formula & case & theory & remark & result \\
\hline
clean (112̄0)-oriented InN surface & reaction NH3(g) → NH2* + H* (dissociative adsorption; NH2 goes to the In atom and H to the N atom) at two bonded surface atoms (bare In and bare N), 1.40 nm² surface cell & transition-state theory on ωB97M-V//r2SCAN+rVV10 & r2SCAN+rVV10 missed its lab check on barriers & log10 of the gas-surface reaction rate in s⁻¹ per free site at a reactant gas pressure of 1 Torr and 550 °C 4.3; log10 of the gas-surface reaction rate in s⁻¹ per free site at a reactant gas pressure of 1 Torr and 700 °C 4.1; log k (base 10, s⁻¹) referenced to the adsorbed state, T = 400 °C 4.6; log k (base 10, s⁻¹) referenced to the adsorbed state, T = 550 °C 6.2; log k (base 10, s⁻¹) referenced to the adsorbed state, T = 700 °C 7.3 \\
amorphous In-Ga-Zn oxide (In:Ga:Zn = 1:1:2) & O atom (bonded to 1 In, 1 Ga and 2 Zn; 3.35 Å from the defect) at an O vacancy (charge +2; the missing O was bonded to 1 Ga and 3 Zn; nearest metals Zn at 2.2 Å, Zn at 2.3 Å, Zn at 2.3 Å, Ga at 2.7 Å and Zn at 3.2 Å) & r2SCAN meta-GGA & such values missed their lab check; a learned potential made the glass & ¹⁷O quadrupole coupling C_Q (eQV_zz/h) 2.66 MHz; η (EFG) 0.53 \\